Computed values

DFT (PBEsol) predicts that a (001) film of ScHfNi (about 8 Å thick, orientation given in the ordered crystal's axes, with titanium in place of the outermost scandium) has a work function φ of 3.69 eV.

DFT (PBEsol) gives Li substituting for Pt (next to 11 Pt and 1 Ti) in TiPt8 in I4/mmm (12.5% Li) a DOS near E_F (about ±0.4 eV) of 0.709 states/eV per atom.

hybrid DFT (HSE06) predicts that a neutral In vacancy in Sc3In2AlN6 in P-3m1 (36-atom supercell) (remark: doubtful: the moment doesn't fit the electron count, so bands are partly filled on this k-mesh) has a theoretical largest gap near E_F of 2.531 eV, a theoretical E_LUMO − E_HOMO of 0.000 eV, a M_tot per cell of 1.5 μB and a highest spin moment of any atom of 0.188 μB.

PET-OMat-S (machine-learned potential) predicts that MnRhP(010) surface in Pnma (7.2 Å slab) has an E_surf of 1.64 J/m².